Simulation summary

Task: estimate the HSE06 on r²SCAN+rVV10 geometries result for a 3-layer stack of WS2 in AbA BcB AbA stacking (sites lettered from the bottom, anions in capitals, in an applied vertical field D/ε0, positive upward, atoms held fixed) (remark: not checked against measurements).
Answer: out-of-plane electronic polarizability per area over ε0 (slope of the potential step against the field) 15.12 Å

Q: What does DFT (LDA) give for a 3-layer stack of BN in Ab Bc Ab stacking (sites lettered from the bottom, anions in capitals, in an applied vertical field D/ε0, positive upward, atoms held fixed) (remark: not checked against measurements)?
A: The out-of-plane electronic polarizability per area over ε0 (slope of the potential step against the field) is 6.25 Å.

Task: estimate the rev-vdW-DF2 result for 3-layer WSe₂ with AbA BcB AbA stacking (sites lettered from the bottom, anions in capitals, in an applied vertical field D/ε0, positive upward, atoms held fixed) (remark: not checked against measurements).
Answer: out-of-plane electronic polarizability per area over ε0 (slope of the potential step against the field) 17.01 Å

Q: What does DFT (LDA) give for a 3-layer stack of MoSe2 in AbA BcB CaC stacking (sites lettered from the bottom, anions in capitals, in an applied vertical field D/ε0, positive upward, atoms held fixed) (remark: not checked against measurements)?
A: The out-of-plane electronic polarizability per area over ε0 (slope of the potential step against the field) is 16.93 Å.

Task: estimate the DFT (LDA) result for 2L PtS₂ with antiparallel AbC-AcB stacking order (sites lettered from the bottom, anions in capitals, in an applied vertical field D/ε0, positive upward, atoms held fixed) (remark: not checked against measurements).
Answer: out-of-plane electronic polarizability per area over ε0 (slope of the potential step against the field) 9.07 Å

Q: What does DFT-PBEsol give for an α-In2Se3-type monolayer of In2Se3 in its polar form (the polar form is taken with its fourfold metal below and sixfold above, in an applied vertical field D/ε0, positive upward, atoms held fixed) (remark: not checked against measurements)?
A: The out-of-plane electronic polarizability per area over ε0 (slope of the potential step against the field) is 8.49 Å.

Q: What does r²SCAN+rVV10 give for an H-type WSe₂/MoSe₂ heterobilayer with AbA/CbC stacking (bottom/top) (sites lettered from the bottom, anions in capitals, strained to a common lattice, in an applied vertical field D/ε0, positive upward, atoms held fixed) (remark: not checked against measurements)?
A: The out-of-plane electronic polarizability per area over ε0 (slope of the potential step against the field) is 11.10 Å.

Q: What does DFT (LDA) give for 2L HfSe₂ with antiparallel AbC-AcB stacking order (sites lettered from the bottom, anions in capitals, in an applied vertical field D/ε0, positive upward, atoms held fixed) (remark: not checked against measurements; rough where the gap nearly closes)?
A: The out-of-plane electronic polarizability per area over ε0 (slope of the potential step against the field) is 10.59 Å.

Q: What does HSE06 on r²SCAN+rVV10 geometries give for a CuInP2S6-type monolayer of CuInP2S6 in its polar form (the polar form is taken with its dipole pointing up, in an applied vertical field D/ε0, positive upward, atoms held fixed) (remark: not checked against measurements)?
A: The out-of-plane electronic polarizability per area over ε0 (slope of the potential step against the field) is 5.04 Å.